Task: estimate the PBE result for KBi2CuS4 [Cmc2_1].
Answer: theoretical density 5.27 g/cc, formation energy ΔEcp relative to the most competing phases 7 meV per atom and cohesive energy 3.27 eV atom⁻¹

Q: What does r2SCAN+rVV10 give for Mn2MoO6 [P4_2/mnm]?
A: The theoretical density is 5.38 g/cc and the cohesive energy is 5.46 eV atom⁻¹.

Q: What does r2SCAN give for Gd2ZnSb4 [I-4m2]?
A: The theoretical density is 7.65 g/cc, the formation energy ΔEcp relative to the most competing phases is 50 meV per atom, the cohesive energy is 3.58 eV atom⁻¹ and the total density of states (TDOS) at EF is 0.31 per eV per atom.

Q: What does PBE give for ErIr2Si [Pnma]?
A: The theoretical density is 14.45 g/cc, the formation energy ΔEcp relative to the most competing phases is 116 meV per atom and the total density of states (TDOS) at EF is 0.54 per eV per atom.

Q: What does r2SCAN+rVV10 give for K2Pd3S6 [C2/m]?
A: The theoretical density is 4.18 g/cc, the formation energy ΔEcp relative to the most competing phases is 42 meV per atom and the cohesive energy is 3.72 eV atom⁻¹.

Task: estimate the r2SCAN result for NaLiBeF4 [P6_3].
Answer: theoretical density 2.24 g/cc, formation energy ΔEcp relative to the most competing phases 54 meV per atom and cohesive energy 4.66 eV atom⁻¹

Task: estimate the r2SCAN result for UPdSb [P63mc].
Answer: theoretical density 10.96 g/cc, formation energy ΔEcp relative to the most competing phases -50 meV per atom, cohesive energy 4.81 eV atom⁻¹ and total density of states (TDOS) at EF 0.22 per eV per atom

Task: estimate the r2SCAN result for Li2La2Ge3 [Cmcm].
Answer: theoretical density 5.56 g/cc, formation energy ΔEcp relative to the most competing phases -10 meV per atom, cohesive energy 4.05 eV atom⁻¹ and total density of states (TDOS) at EF 0.16 per eV per atom